Calculated properties

Crystal; System; Method; Remark; Result
reaction Al(N(CH3)2)I2* → Al(N(CH3)2)I* + I* on Al-terminated D023-ZrAl3(110); -; rev-vdW-DF2; this method puts whole depositions too far uphill; energy of reaction with all species adsorbed separately -0.26 eV
gaseous FeCp(OH); name: (cyclopentadienyl)(hydroxo)iron; binary-encounter-Bethe (BEB) theory on G0W0 levels//ωB97X-D3(BJ); not checked against measurements; "total electron-impact ionization cross section at 10 eV 0.375 Å²; total electron-impact ionization cross section at 12 eV 1.18 Å²; total electron-impact ionization cross section at 15 eV 2.92 Å²; total electron-impact ionization cross section at 20 eV 6.37 Å²; total electron-impact ionization cross section at 30 eV 11.5 Å²; total electron-impact ionization cross section at 50 eV 16.1 Å²"